DFT results

Calculations on P3 Se8 Ta2 (Pbam, No. 55) with r²SCAN+rVV10 yield a NN P–Se separation of 2.42 angstrom and a NN Ta–Se separation of 2.59 angstrom.